hydroxylated monoclinic HfO₂(001) surface (7.6 bridging OH/nm²), surface Hf atom (bonded to 6 O, and to O of the adsorbate; 1.1 Å below the adsorbate-free surface's top heavy atom) beside intact adsorbed EtOH, adsorbate coverage of 0.95 per nm²; r²SCAN ΔSCF on r²SCAN+rVV10 geometries (remark: its lab check passed, but had no case like this; its calibration, in a metal, may not carry over; less sure for a transition metal in a compound); Hf 4f7/2 BE (vs. E_vac of the adsorbate-free surface, one-point calibration to experiment) 21.45 eV
atomic N adsorbed on bare rutile GeO2(110), coverage 0.93 per nm²; rev-vdW-DF2//r²SCAN+rVV10 (remark: not checked against measurements; depends on the slab's thickness); adsorption energy E_ads (negative = exothermic) -1.48 eV; E_ads (vs. ½ N₂) 3.68 eV